{"formula": "KNbSe2", "sg": "P63/mmc, #194", "xc": "HSE06 with spin-orbit coupling where it matters, over all directions", "electron band mass [mₑ]": 0.77}
{"formula": "MgGa2O4", "sg": "Imma, #74", "xc": "HSE06 with spin-orbit coupling where it matters", "electron band mass [mₑ]": 0.31}
{"formula": "GaHf2(CN2)N3", "sg": "P-6m2, #187", "xc": "r2SCAN, without spin-orbit coupling, over all directions", "electron band mass [mₑ]": 0.64}
{"formula": "CuCdAlTe3", "sg": "Cm, #8", "xc": "HSE06 with spin-orbit coupling where it matters, over all directions", "electron band mass [mₑ]": 0.15}
{"formula": "BeTe", "sg": "P63mc", "xc": "HSE06 with spin-orbit coupling where it matters, over all directions", "electron band mass [mₑ]": 0.44}
{"formula": "CdZnInOF5", "sg": "Cmm2, #35", "xc": "r2SCAN+rVV10, without spin-orbit coupling, over all directions", "electron band mass [mₑ]": 0.39}
{"formula": "In4O5(NO3)2", "sg": "C2/c, #15", "case": "carriers: electrons", "xc": "HSE06 with spin-orbit coupling where it matters", "electron band mass [mₑ]": 0.47}
{"formula": "Hf3OS5", "sg": "P21/m, #11", "xc": "r2SCAN+rVV10, without spin-orbit coupling, over all directions", "electron band mass [mₑ]": 0.81}
{"formula": "SrHfSnS4", "sg": "Pnma", "case": "carriers: electrons", "xc": "HSE06 with spin-orbit coupling where it matters, over all directions", "electron band mass [mₑ]": 0.62}
{"formula": "LuCuZnTe3", "sg": "R3m, #160", "xc": "HSE06 with spin-orbit coupling where it matters, over all directions", "electron band mass [mₑ]": 0.45}
{"formula": "Ga2SeS", "sg": "P63mc, #186", "xc": "HSE06 with spin-orbit coupling where it matters, over all directions", "electron band mass [mₑ]": 0.48}
{"formula": "Na2SnS3", "sg": "C2/m", "xc": "r2SCAN+rVV10, without spin-orbit coupling, over all directions", "electron band mass [mₑ]": 0.94}